## CH3CH2I adsorbate on Ru(0001) with a preadsorbed Me-amd density of 3.1 nm⁻², 1.59 nm² cell, Me-amd: N,N'-dimethylacetamidinate
optB88-vdW//rev-vdW-DF2 results
remark: the same calculation in rev-vdW-DF2 missed its lab check on clean surfaces
adsorption energy (negative if bound): -0.63 eV

## atomic F adsorbed on Ir(111) precovered with 3.9 N per nm², 1.03 nm² cell
rev-vdW-DF2 results
remark: this method missed its lab check on clean surfaces
adsorption energy (negative if bound): -3.64 eV
change in adsorption energy from the clean surface (positive if weaker): 0.00 eV

## Al-terminated θ-CuAl2(001) precovered with 2.2 hfac per nm², with Al(CH3)2Cl adsorbed, 1.83 nm² cell, hfac: hexafluoroacetylacetonate
RPBE//rev-vdW-DF2 results
remark: the same calculation in rev-vdW-DF2 missed its lab check on clean surfaces; the layer rearranges into a lower form than its reference; the layer has a lower arrangement that the search missed; the search may have missed a lower arrangement of the layer
adsorption energy (negative if bound): 0.66 eV

## SiH2I2* on CoSi2(111) (Si-terminated) with 6.3 I per nm² pre-adsorbed, surface cell area 1.12 nm²
rev-vdW-DF2 results
remark: this method missed its lab check on clean surfaces; the layer has a lower arrangement that the search missed
adsorption energy (negative if bound): -0.52 eV
change in adsorption energy from the clean surface (positive if weaker): 0.01 eV

## SiHCl3* on TaSi2(10-12) (Si-terminated) with 7.9 Br per nm² pre-adsorbed, surface cell area 1.53 nm²
optB88-vdW//rev-vdW-DF2 results
remark: the same calculation in rev-vdW-DF2 missed its lab check on clean surfaces; the surface itself rearranges; the layer has a lower arrangement that the search missed; may include a further rebuilding of the surface
adsorption energy (negative if bound): -0.47 eV

## H2O2 on hydroxylated wurtzite-phase ZnO(0001) carrying 5.6 μ-OH groups per nm², associative (non-dissociative) adsorption at 0.92 nm⁻²
HSE06-D3//r²SCAN+rVV10 results
remark: not checked against measurements; the slab has an unscreened polarization field; at best metastable, as a reacted form is lower in r2SCAN+rVV10; a bond of the surface opens
adsorption energy (negative if bound): -1.53 eV

## AlH3(N(CH3)3) adsorbed on Al-terminated γ-TiAl(110) precovered with 6.6 I per nm², surface cell area 1.37 nm²
optB88-vdW//rev-vdW-DF2 results
remark: the same calculation in rev-vdW-DF2 missed its lab check on clean surfaces; the layer rearranges into a higher form than its reference, and a lower one may exist; it may split as it lands; may include a further rebuilding of the surface
adsorption energy (negative if bound): -0.81 eV

## octafluorocyclobutane adsorbed on fluorinated β-Ga2O3(010), with 2.9 terminal F and 8.7 bridging F per nm², associative (non-dissociative) adsorption at 0.73 nm⁻²
r²SCAN+rVV10 results
remark: not checked against measurements; the surface is metastable, as it has a lower form
adsorption energy (negative if bound): -0.72 eV

## Ni(EtCp)2 adsorbed on Al-terminated Ni2Al3(10-11)
rev-vdW-DF2 results
remark: this method missed its lab check
adsorption energy (negative if bound): -2.09 eV
formation energy (against Ni(s), CH4(g) and H2(g)): 13.03 eV

## N2O adsorbed on single-layer WSe2 without a substrate, associative (non-dissociative) adsorption at 0.66 nm⁻²
rev-vdW-DF2//r²SCAN+rVV10 results
remark: not checked against measurements
adsorption energy (negative if bound): -0.15 eV

## Rh(Me-amd)(CO)2 adsorbed on Rh(111) precovered with 10.2 H per nm², 1.57 nm² cell, Me-amd: N,N'-dimethylacetamidinate
optB88-vdW//rev-vdW-DF2 results
remark: the same calculation in rev-vdW-DF2 missed its lab check on clean surfaces; a ligand is bound by another atom than usual
adsorption energy (negative if bound): -3.22 eV
change in adsorption energy from the clean surface (positive if weaker): 0.29 eV

## adsorbed CO on the mixed Al/Co-terminated (110) surface of CoAl with a CO precoverage of 6.6 per nm², surface cell area 0.91 nm²
RPBE//rev-vdW-DF2 results
remark: the same calculation in rev-vdW-DF2 missed its lab check on clean surfaces
adsorption energy (negative if bound): -1.08 eV
change in adsorption energy from the clean surface (positive if weaker): 0.82 eV